Calculated properties

Al0.9Ba0.1O1.45/GaSb interface by r²SCAN with hybrid band edges (remark: a learned potential made the glass; this method failed its lab check) -> conduction band offset (Al0.9Ba0.1O1.45 relative to GaSb) 2.373 eV, valence band offset (barrier for holes) 4.291 eV
Cu(111) on HfO2(111) (baddeleyite structure) by r²SCAN+rVV10 with HSE06 band edges -> barrier height Φ_Bn 1.81 eV
Ni3Si on ZnO(000-1) by r²SCAN with HSE06 band edges (remark: this method failed its lab check) -> barrier height Φ_Bn -0.72 eV, barrier height Φ_Bp 3.22 eV
Pt2Ge on Ge(001) by r²SCAN with HSE06 band edges -> barrier height Φ_Bn 0.72 eV, barrier height Φ_Bp -0.07 eV
TiO2(101) (rutile structure) with a Cu(111) overlayer by r²SCAN+rVV10 with HSE06 band edges -> barrier height Φ_Bn 0.48 eV
B13C2(0001)/GdScO3(110) contact by r²SCAN+rVV10 with HSE06 band edges (remark: this method failed a lab check: a barrier's change between two metals on one substrate; 4f levels left out) -> barrier height Φ_Bn 3.00 eV, barrier height Φ_Bp 3.29 eV
CuS2(100)/InP(100) contact by r²SCAN+rVV10 with HSE06 band edges (remark: this method failed a lab check: a barrier's change between two metals on one substrate) -> barrier height Φ_Bn 0.79 eV, barrier height Φ_Bp 0.59 eV
Pnnm PtGe2(010) on R-3m AgInO2(01-12) by r²SCAN+rVV10 with HSE06 band edges (remark: this method failed a lab check: a barrier's change between two metals on one substrate) -> barrier height Φ_Bn -0.02 eV, barrier height Φ_Bp 1.64 eV
Al0.9Ge0.1O1.55/SiGe3 interface by r²SCAN with hybrid band edges (remark: a learned potential made the glass; this method failed its lab check) -> conduction band offset (Al0.9Ge0.1O1.55 relative to SiGe3) 2.319 eV, valence band offset (barrier for holes) 3.873 eV
α-W(110)/AgGaS2(110) contact by r²SCAN+rVV10 with HSE06 band edges (remark: this method failed a lab check: a barrier's change between two metals on one substrate) -> barrier height Φ_Bn 0.19 eV, barrier height Φ_Bp 2.08 eV
LaSi2 in contact with SiGe(110) by r²SCAN with HSE06 band edges -> barrier height Φ_Bn 0.90 eV, barrier height Φ_Bp 0.14 eV
WB in contact with SiGe(001) by r²SCAN with HSE06 band edges (remark: this method failed its lab check) -> barrier height Φ_Bn 0.77 eV, barrier height Φ_Bp 0.27 eV
C(111) (diamond structure) with a Ru(0001) overlayer by r²SCAN+rVV10 with HSE06 band edges -> barrier height Φ_Bn 4.00 eV
Zr3Co in contact with CdZnTe2(001) by r²SCAN with HSE06 band edges (remark: this method failed its lab check) -> barrier height Φ_Bn 0.59 eV, barrier height Φ_Bp 0.88 eV
Pmmn TaNi3(010) on R-3m RbTbSe2(10-14) by r²SCAN+rVV10 with HSE06 band edges (remark: this method failed a lab check: a barrier's change between two metals on one substrate; 4f levels left out) -> barrier height Φ_Bn 0.65 eV, barrier height Φ_Bp 1.89 eV
Y on InGaP2(001) by r²SCAN with HSE06 band edges (remark: this method failed a lab check: a barrier's change between two contacts on one III–V crystal; this method failed a lab check: a barrier's change between two nitrides or other such compounds on Si or Ge) -> barrier height Φ_Bn 0.15 eV, barrier height Φ_Bp 1.58 eV
C(110) (diamond structure) with an Ag(001) overlayer by r²SCAN+rVV10 with HSE06 band edges -> barrier height Φ_Bn 3.87 eV
NiAl in contact with SiGe(110) by r²SCAN with HSE06 band edges (remark: this method failed its lab check) -> barrier height Φ_Bn 0.53 eV, barrier height Φ_Bp 0.50 eV
SnO monolayer contacted by Fe(110) by r²SCAN+rVV10 with HSE06 band edges (remark: this method failed a lab check: a barrier's change between two contacts, against spectra) -> barrier height Φ_Bn 1.628 eV, barrier height Φ_Bp 2.36 eV
BaF2(111) (fluorite type) with a Pt(001) overlayer by r²SCAN+rVV10 with HSE06 band edges -> barrier height Φ_Bn 4.43 eV
R-3m PtCoO2(01-12) on Fd-3m ZnCr2O4(100) by r²SCAN+rVV10 with HSE06 band edges (remark: this method failed a lab check: a barrier's change between two metals on one substrate) -> barrier height Φ_Bn 2.83 eV, barrier height Φ_Bp 1.42 eV
ZrO2(001) (tetragonal zirconia structure) with a Ru(0001) overlayer by r²SCAN+rVV10 with HSE06 band edges -> barrier height Φ_Bn 1.64 eV
Ta(111)/hexagonal MoTe2(0001) contact by r²SCAN+rVV10 with HSE06 band edges (remark: this method failed a lab check: a barrier's change between two metals on one substrate) -> barrier height Φ_Bn 0.34 eV, barrier height Φ_Bp 0.87 eV
ScPt3(111)/rhombohedral MoS2(0001) contact by r²SCAN+rVV10 with HSE06 band edges (remark: this method failed a lab check: a barrier's change between two metals on one substrate) -> barrier height Φ_Bn 0.51 eV, barrier height Φ_Bp 0.90 eV
Nb2AlC in contact with Si(001) by r²SCAN with HSE06 band edges (remark: this method failed its lab check) -> barrier height Φ_Bn 0.38 eV, barrier height Φ_Bp 0.74 eV
CaMg2 in contact with GaN(000-1) by r²SCAN with HSE06 band edges (remark: this method failed its lab check) -> barrier height Φ_Bn 0.62 eV, barrier height Φ_Bp 2.53 eV
HfGeO4(112) (scheelite type) with a Sn(100) overlayer by r²SCAN+rVV10 with HSE06 band edges -> barrier height Φ_Bn 2.80 eV
monolayer WS2 on TaS2 by r²SCAN+rVV10 with HSE06 band edges (remark: this method failed a lab check: a barrier's change between two contacts, against spectra) -> barrier height Φ_Bn 1.977 eV, barrier height Φ_Bp 0.089 eV
Nb3B4(001)/AlInN2(010) [wurtzite (10-10)] contact by r²SCAN+rVV10 with HSE06 band edges (remark: this method failed a lab check: a barrier's change between two metals on one substrate) -> barrier height Φ_Bn 0.59 eV, barrier height Φ_Bp 1.92 eV
Nb4N5(100)/HfSiO4(101) contact by r²SCAN+rVV10 with HSE06 band edges (remark: this method failed a lab check: a barrier's change between two metals on one substrate) -> barrier height Φ_Bn 3.16 eV, barrier height Φ_Bp 4.13 eV
WB2 in contact with AlN(0001) by r²SCAN with HSE06 band edges (remark: this method failed its lab check) -> barrier height Φ_Bn 2.81 eV, barrier height Φ_Bp 2.79 eV
HfRu in contact with GaN(000-1) by r²SCAN with HSE06 band edges (remark: this method failed its lab check) -> barrier height Φ_Bn 1.57 eV, barrier height Φ_Bp 1.59 eV